compound  case  functional  remark  result
As_Si substitutional impurity at the CoSi2(111)∥Si(111) interface, type-B orientation  areal density 0.65 × 10¹⁴ cm⁻²  r2SCAN  the contact is strongly strained; an idealized interface; this method failed its lab check  dopant segregation energy (interface minus Si bulk) -0.69 eV; dopant energy at the interface relative to that in bulk CoSi2 -0.99 eV
Sn_(Ge,Si) at the Ti5Si3(0001)/Si0.5Ge0.5(111) interface  areal density 0.63 × 10¹⁴ cm⁻²  r2SCAN  another sort of site lies lower; the contact is strongly strained; an idealized interface; this method failed its lab check  dopant energy at the interface relative to that in bulk Si0.5Ge0.5 -0.55 eV; dopant energy at the interface relative to that in bulk Ti5Si3 -0.83 eV
Sb substituting for Si at the TiC(111)/4H-SiC(000-1) interface  areal density 3.05 × 10¹⁴ cm⁻²  r2SCAN  a nearly equal site gives another shift; an idealized interface; this method failed its lab check on Si and Ge  dopant segregation energy, 4H-SiC bulk to interface -0.20 eV
Ga replacing Ge or Si at the interface of SiO2 grown on Si0.75Ge0.25(001)  areal density 1.66 × 10¹⁴ cm⁻²  r2SCAN  a nearly equal site gives another shift; an idealized interface; this method failed its lab check  dopant energy at the interface relative to that in bulk Si0.75Ge0.25 -0.06 eV
H interstitial at the WSi2(110)/Si(001) interface  areal density 1.12 × 10¹⁴ cm⁻²  r2SCAN  an idealized interface; this method failed its lab check  dopant segregation energy (interface minus Si bulk) -1.93 eV; dopant energy at the interface relative to that in bulk WSi2 -1.62 eV; solute partitioning energy from silicon into WSi2 -0.31 eV; electron Schottky barrier height shift, doped minus undoped -0.03 eV
C54-TiSi2(010)//Si(001) interface, La on Ti site  areal density 1.35 × 10¹⁴ cm⁻²  r2SCAN  the contact is strongly strained; a lone dopant may differ; an idealized interface; this method failed its lab check  E_interface − E_bulk(C54-TiSi2) of the dopant -3.24 eV
H interstitial at the TiSi(010)/Si(110) interface  areal density 1.59 × 10¹⁴ cm⁻²  r2SCAN  the contact is strongly strained; an idealized interface; this method failed its lab check  dopant segregation energy (interface minus Si bulk) -1.77 eV; dopant energy at the interface relative to that in bulk TiSi -0.42 eV; solute partitioning energy from silicon into TiSi -1.35 eV
interstitial bromine impurity at the film-substrate interface of Si0.5Ge0.5 on Si(110)  areal density 1.19 × 10¹⁴ cm⁻²  HSE06  another sort of site lies lower; the alloy is an ordered stand-in  dopant segregation energy (interface minus Si bulk) -0.19 eV; dopant energy at the interface relative to that in bulk Si0.5Ge0.5 0.02 eV; solute partitioning energy from silicon into Si0.5Ge0.5 -0.21 eV
C49-TiSi2(010)//Si0.5Ge0.5(001) interface, B on Ge/Si site  areal density 1.62 × 10¹⁴ cm⁻²  HSE06  another sort of site lies lower; the reference site may not be converged; an idealized interface; the same calculation in r2SCAN failed its lab check  dopant energy at the interface relative to that in bulk Si0.5Ge0.5 -0.47 eV; segregation energy referenced to the C49-TiSi2 interior (negative favours the interface) 0.36 eV; dopant partitioning energy, C49-TiSi2 relative to Si0.5Ge0.5 -0.83 eV
arsenic occupying the germanium site at the interface of GeO2 grown on (111)-oriented germanium  areal density 1.79 × 10¹⁴ cm⁻²  HSE06  a nearly equal site gives another shift; an idealized interface; this method failed its lab check  dopant segregation energy (interface minus Ge bulk) -0.08 eV
As in place of Si at the interface of C54-TiSi2(111) on Si(001)  0.56×10¹⁴ per cm²  r2SCAN  an idealized interface; this method failed its lab check  dopant segregation energy (interface minus Si bulk) -0.80 eV; E_interface − E_bulk(C54-TiSi2) of the dopant -0.34 eV; electron Schottky barrier height shift, doped minus undoped 0.01 eV
Na as an interstitial at the interface of Si0.5Ge0.5 on Si(111)  0.65×10¹⁴ per cm²  r2SCAN  the alloy is an ordered stand-in  dopant segregation energy (interface minus Si bulk) -0.25 eV; dopant energy at the interface relative to that in bulk Si0.5Ge0.5 -0.02 eV